[r2SCAN meta-GGA] CuAg2AsS4 (space group C2): energy relative to the composition-weighted average of Cu3AsS4 and Ag3AsS4 in their I-42m forms = -3.687 meV/atom